| formula | symmetry | system | functional | work of adhesion to Cu(111) by r2SCAN+rVV10 [J/m²] |
|---|---|---|---|---|
| Ti2Ni2Si3 | Cmcm | partner: Cu(111), face: (0 1 0) | r2SCAN+rVV10 | 3.09 |